| crystal | space group | system | functional | remark | result |
|---|---|---|---|---|---|
| the gas-phase dissociation BMe(NMe3) → BMe + NMe3 | - | - | B2GP-PLYP-D3(BJ)//ωB97X-D3(BJ) | not checked against measurements | bond dissociation energy (BDE) at 0 K 0.54 eV |
| InGaZnO4 | P2/m | Li on Zn's site next to N on O's site, with its cations ordered, in its lowest form at each charge | DD-r2SCAN | the supercell may bias an open shell's anisotropy; not checked against measurements | biaxial strain coefficient of the formation energy ((001) plane, tensile strain positive) in charge state +3, Fermi energy at the valence-band maximum -16 meV/%; strain coefficient of the formation energy for uniaxial stress along [100], tension positive, charge state q = +3, E<sub>F</sub> = VBM -54 meV/% |
| the reaction SiI2OC(CH3)(CHC(CH3)(O))* → SiIOC(CH3)(CHC(CH3)(O))* + I* on Si-terminated PtSi(011) (axes b < a < c) | - | - | RPBE//rev-vdW-DF2 | - | reaction barrier measured from the adsorbed reactant 0.21 eV |
| gas-phase dissociation Zn(EtCp)2⁻ (rearranged) → Zn(EtCp)⁻ (as loosely held pieces) + EtCp | - | - | ωB97M-V//ωB97X-D3(BJ) | not checked against measurements | E<sub>diss</sub> at 0 K 1.10 eV |
| amorphous Al2O3 with 7.2 OH per nm² | - | reaction pyrrole → NC4H4* + H* (by N-H scission), 1.11 nm² cell, gas at 10 Pa | transition-state theory on HSE06-D3(BJ)//r2SCAN+rVV10 | r2SCAN+rVV10 missed its lab check on sticking probabilities; includes a surface proton's move; one patch of a glass that a learned potential made; the product can fall back, so it assumes a further step that takes 1 s; the slab has a lower form; with estimated vibrations | lg(r<sub>net</sub> / s⁻¹) per site, competing pathways excluded, T = 150 °C -17.0; lg(r<sub>net</sub> / s⁻¹) per site, competing pathways excluded, T = 250 °C -16.4; lg(r<sub>net</sub> / s⁻¹) per site, competing pathways excluded, T = 350 °C -16.0; lg(r<sub>net</sub> / s⁻¹) per site, competing pathways excluded, T = 450 °C -15.7 |
| B4 zinc oxide | - | defect pair of a Sn atom occupying a Zn lattice site and a vacant Zn site, charge 0, atom: O with 3 Zn at 1.88 to 1.89 Å, 2.1 Å from the defect | HSE06 ΔSCF on r2SCAN geometries | such values missed their lab check | O 1s XPS chemical shift relative to the defect-free host -1.29 eV |
| bare (111)-oriented copper surface | - | ordered monolayer of the phosphonic acid C11H23O3P (R-PO(OH)2 → RPO3H* + ½ H2, R = undec-10-enyl), coverage 4.55 molecules nm⁻², 1 per surface cell | rev-vdW-DF2 | this kind of calculation missed its lab check; such tilts were far too large | chain tilt with respect to the substrate normal 38 degrees |
| a-In<sub>2</sub>O<sub>3</sub> | - | H atom (neighbours In at 1.89 Å (which has 5 O), In at 2.04 Å (5 O); nearest O at 2.60 and 2.61 Å) at interstitial H (charge -1; as H on metal; nearest metals In at 1.9 Å, In at 2.0 Å, In at 2.9 Å, In at 3.1 Å and In at 3.1 Å) | HSE06 on r2SCAN geometries | such values missed their lab check, which had only other elements; a learned potential made the glass; usually not the lowest form at this charge | ²H quadrupole coupling constant C_Q 0.037 MHz; EFG tensor asymmetry 0.67 |
| sinoite (disilicon dinitride oxide) | - | defect pair of a vacant O site and a vacant Si site, charge 0, spin 1, about C1 symmetry, nucleus: Si with 1 O at 1.63 Å and 3 N at 1.69 to 1.74 Å, 1.69 Å from the atom with the most spin, the lower in isotropic coupling's size of 2 such | PBEsol on HSE06 geometries | the ground state is unsure | Voronoi atomic spin population ρ 0.009 electrons |
| amorphous WO3 with 4.1 OH per nm² (a model of tungsten's native oxide), carrying the product of Mo(CO)6 → Mo(CO)5* + CO | - | H2 adsorbed, 1.46 nm² cell | r2SCAN+rVV10 | not checked against measurements; one patch of a glass that a learned potential made; the precursor's own reaction is doubtful | adsorption energy for molecular (undissociated) adsorption, negative if favorable -0.10 eV |
| gaseous PEt | - | name: ethylphosphorus | r2SCAN-D4//ωB97X-D3(BJ) | not checked against measurements | vertical ionisation energy (VIE) 8.99 eV; first adiabatic ionization energy 8.08 eV; electron affinity at the fixed neutral geometry 0.63 eV; adiabatic EA 0.71 eV; negative-ion vertical detachment energy 0.70 eV |
| S vacancy near the interface of amorphous SiO<sub>2</sub> on monolayer MoS<sub>2</sub> | - | 1.5 Å from interface 2 on the monolayer MoS<sub>2</sub> side, 3-fold Mo-coordinated site | TASK | one site in one model; one charge is only metastable; the defect moves or rebonds away from this site; not converged with the cell's size; the same calculation in HSE06 missed its lab check | (+1/0) charge transition level above the VBM of monolayer MoS<sub>2</sub> -0.03 eV |
| F⁻-mediated Si–Si scission of Si(GeH<sub>3</sub>)<sub>2</sub>(OH)-SiH<sub>3</sub> (a cluster representing SiGe) in aqueous medium | - | 3 additional explicit waters, etchant concentration 1 mol/L, associative mechanism, alternative to the lowest-energy path located | PBE0-D3(BJ)/SMD//B3LYP-D4 | this method missed its lab check | effective activation Gibbs energy at 25 °C (maximum rise above the lowest preceding minimum, reactants included) 79.5 kJ/mol |
| Mg in place of one Al atom in the top plane of the Al-terminated Al3Ti(110) surface | - | - | rev-vdW-DF2 | - | vertical position of Mg above the clean surface's outermost atoms 0.42 Å; Mg offset from the lattice site 0.42 Å; shortest d(Mg–Al) 2.78 Å; shortest d(Mg–Ti) 3.08 Å; net charge on magnesium (Bader partitioning) 1.20 e; maximum displacement of the host atoms 0.09 Å |
| one Si atom on free-standing graphene with a divacancy | - | - | RPBE-D3(0) on r2SCAN+rVV10 geometries | r2SCAN+rVV10 missed the one such barrier measured; a trap on the path costs more to leave; only between two bound sites, not for getting free; partly strain, at r2SCAN+rVV10's lattice constant | energy barrier for passing through the sheet from the landing site 0.49 eV |
| hydrogen-passivated (2×1) reconstruction of the silicon (001) surface, outside the reaction site | - | reaction C2H5* → H* + C2H4(g) (β-hydride elimination; the group's β H atom goes to the Si atom that bore the alkyl) at the two atoms of one dimer (Si-C2H5 and Si-H), in-plane supercell area 2.36 nm² | ωB97M-V//r2SCAN+rVV10 with a CCSD(T) cluster correction | not checked against measurements | energy of reaction to the separated products 1.58 eV; ΔE<sub>r</sub> to the adsorbed product state, prior to desorption 1.41 eV; energy needed to release the adsorbed product into the gas phase 0.17 eV |
| the gas-phase reaction Zn(NMe2)2 + H2S → Zn(NMe2)(SH) + HNMe2 | - | - | ωB97M-V//PBE0-D3(BJ) | not checked against measurements; the reactants first form a complex; the barrier from the reactants' complex may be much higher | apparent enthalpy barrier of the single step at 298 K, relative to infinitely separated reactants -10.8 kJ/mol; ΔG^‡ at 298 K, 1 bar for one step, referenced to isolated reactants 31 kJ/mol; ΔG^‡ at 500 K, 1 bar for one step, referenced to isolated reactants 60 kJ/mol; ΔG^‡ at 700 K, 1 bar for one step, referenced to isolated reactants 89 kJ/mol |
| intermediate of the gas-phase ligand exchange Ir(C2H4)2Cp + AlH3 → IrH(C2H4)2 + AlH2Cp | - | singlet state, after bond formation but before bond cleavage | ωB97X-D3(BJ) | - | d(Ir–C) for the bond broken by the reaction 2.27 Å; Mayer bond order (MBO) of the Ir–C bond cleaved during the reaction 0.99; d(Al–H) for the bond broken by the reaction 1.85 Å; Mayer bond order (MBO) of the Al–H bond cleaved during the reaction 0.39; Ir-H internuclear distance for the bond formed in going from reactants to products 1.68 Å; MBO of the Ir–H bond that forms in the reaction 0.54 |
| ZB gallium arsenide | - | Pb atom occupying a Ga lattice site, charge state +1, free-carrier scattering neglected, defect concentration 1 × 10²⁰ cm⁻³ | PBEsol (partly with r2SCAN force constants) + T-matrix and Boltzmann transport | the same calculation in r2SCAN missed its lab check on dopants that give free carriers; the defect's scattering is probably a little low; from a small supercell, whose images affect the defect strongly | κ<sub>lat</sub> at room temperature with the defect modeled as a pure force-constant perturbation 31.6 W/m-K |
| wurtzite Al<sub>0.75</sub>Sc<sub>0.25</sub>N containing 16.7 at.% yttrium relative to total cations | - | (0001) film, ε<sub>xx</sub> = ε<sub>yy</sub> = -3%, single SQS cell (Al<sub>28</sub>Sc<sub>12</sub>Y<sub>8</sub>N<sub>48</sub>) | DFT-LDA | the same calculation in r2SCAN+rVV10 missed its lab check | electromechanical coupling factor kt² 12.3 % |
| single Cd atom on free-standing graphene with an N-doped divacancy (4 rim C atoms replaced by N) | - | - | rev-vdW-DF2 on r2SCAN+rVV10 geometries | not checked against measurements; leaving the opening costs more | energy barrier for passing through the monolayer from the landing site 0.79 eV |
| β-Ga<sub>2</sub>O<sub>3</sub> (C2/m) with 2.78% I occupancy of the O sublattice (N_I = 1.6×10²¹ cm⁻³) | - | periodic array of neutral dopants, site beside 3 Ga (1 of them tetrahedral), at the undoped r2SCAN lattice, no spin-orbit coupling | LAK on r2SCAN geometries | not checked against measurements; forms that distort the whole host were lower | CBM energy of the doped crystal relative to the pristine CBM, after alignment at the host cores 0.049 eV; conduction-band-edge spectral weight after doping 92 %; projection of the CBM state onto I 1.5 % |
| SiH4 adsorbed on bare Ge(111), with adatoms and rest atoms (2×2) | - | coverage 0.60 per nm², intact | r2SCAN+rVV10 | - | Q<sub>Bader</sub>(adsorbate), net -0.03 e; adsorption-induced vacuum level shift -0.02 eV |
| gaseous IrF6 | - | name: iridium hexafluoride | binary-encounter-Bethe (BEB) theory on Hartree-Fock orbitals with an ωB97M-V threshold | not checked against measurements; its ionization threshold is unsure; Hartree-Fock's electronic state may differ from DFT's | total ionisation cross section σ<sub>ion</sub> for 15 eV electrons 0.119 Å²; total ionisation cross section σ<sub>ion</sub> for 20 eV electrons 0.699 Å²; total ionisation cross section σ<sub>ion</sub> for 30 eV electrons 3.30 Å²; total ionisation cross section σ<sub>ion</sub> for 50 eV electrons 6.70 Å²; total ionisation cross section σ<sub>ion</sub> for 70 eV electrons 8.31 Å²; total ionisation cross section σ<sub>ion</sub> for 100 eV electrons 9.24 Å² |
| reactant complex of the gas-phase oxidative addition Ru(tmm)(CO)2 + Si2H6 → Ru(SiH3)2(tmm)(CO)2 | - | singlet; tmm: trimethylenemethane | ωB97M-V//ωB97X-D3(BJ) | not checked against measurements | ΔH(298 K) relative to separated reactants -117.6 kJ/mol |
| dangling bond of Ge3≡Ge• type near the Ge(001)/SiO<sub>2</sub> interface | - | 0.7 Å into the Ge from interface 1, total charge 0, reaction: Ge• + H2 → Ge-H + H | r2SCAN+rVV10 + transition-state theory with a kT/h prefactor | one path at one site in one model; not checked against measurements | log10 k<sub>f</sub> (k<sub>f</sub> in s⁻¹, ZPE-corrected) at 125 °C -5.0; log10 k<sub>f</sub> (k<sub>f</sub> in s⁻¹, ZPE-corrected) at 400 °C 2.5 |
| a-SiO<sub>2</sub> with an OH site density of 4.1 sites/nm² | - | bis(tert-butylimido)bis(dimethylamido)molybdenum adsorbed on a full inhibitor layer of acetic acid (bound by AcOH + OH* → C2H3O2* + H2O; 3.4 per nm²), less one molecule per cell,, in-plane cell area 1.45 nm² | r2SCAN+rVV10 | not checked against measurements; one patch of a glass that a learned potential made; the slab has a lower form | adsorption energy for molecular (undissociated) adsorption, negative if favorable -0.95 eV |
| Ru (0001), bare | - | isopropoxodimethylaluminium adsorbed on a full inhibitor layer of (dimethylamino)trimethylsilane (bound by SiMe3(NMe2) → SiC5H14N* + ½ H2; 1.9 per nm²), less one molecule per cell,, in-plane cell area 1.57 nm² | transition-state theory on rev-vdW-DF2//r2SCAN+rVV10 | not checked against measurements; with estimated vibrations | Arrhenius activation energy of molecular desorption at 250 °C 1.84 eV; decadic logarithm of the molecular desorption rate constant in s⁻¹ at 150 °C -2.3; decadic logarithm of the molecular desorption rate constant in s⁻¹ at 250 °C 1.9; decadic logarithm of the molecular desorption rate constant in s⁻¹ at 350 °C 4.7 |
| substrate-free HfO<sub>2</sub> film 10 cation layers thick, cut parallel to the (111) plane of the monoclinic P21/c crystal | - | unpassivated | r2SCAN on r2SCAN+rVV10 geometries | not checked against measurements | surface energy per unit area (mean of both faces) 1.5 J m⁻²; energy above the bulk monoclinic (P21/c) polymorph 225.2 meV per cation; unsigned vacuum potential jump ΔV<sub>vac</sub> between opposite faces 0.00 eV |
| Rh(hfac)(CO)2 adsorbed on Rh(211) | - | hfac: hexafluoroacetylacetonate | RPBE//rev-vdW-DF2 | the same calculation in rev-vdW-DF2 missed its lab check | adsorption energy E<sub>ads</sub> (negative = bound) -1.36 eV; reaction energy of formation from solid rhodium and the gases CH<sub>4</sub>, H<sub>2</sub>O, HF and H<sub>2</sub> 14.18 eV |
| Zn(C<sub>2</sub>H<sub>4</sub>)(C<sub>2</sub>H<sub>5</sub>) + H<sub>2</sub>O abstraction channel of the gas-phase Zn(C<sub>2</sub>H<sub>5</sub>)<sub>2</sub> + OH reaction | - | - | transition-state theory with Eckart tunneling on CCSD(T)//ωB97X-D3(BJ) | this method's rates of abstraction were about tenfold off measurements; in ωB97M-V at 300 °C it's limited by collisions, so only an upper bound; overstated, as the saddle lies below the reactants; its basis overbinds saddles with such heavy atoms, so the barrier is probably too low | decadic logarithm of the reaction rate constant in cm³ per molecule per second at 100 °C in the high-pressure limit -9.2; decadic logarithm of the reaction rate constant in cm³ per molecule per second at 200 °C in the high-pressure limit -9.2; decadic logarithm of the reaction rate constant in cm³ per molecule per second at 300 °C in the high-pressure limit -9.2; decadic logarithm of the reaction rate constant in cm³ per molecule per second at 400 °C in the high-pressure limit -9.1 |
| an isolated pair of neutral Co and Cu atoms | - | lowest electronic state found, relative to the separate atoms | scalar-relativistic PBE0 | not checked against measurements | pair potential V(r) at r = 0.25 Å 8293.8 eV; pair potential V(r) at r = 0.3 Å 5365.8 eV; pair potential V(r) at r = 0.35 Å 3668.0 eV; pair potential V(r) at r = 0.4 Å 2526.9 eV; pair potential V(r) at r = 0.45 Å 1725.7 eV; pair potential V(r) at r = 0.5 Å 1204.8 eV |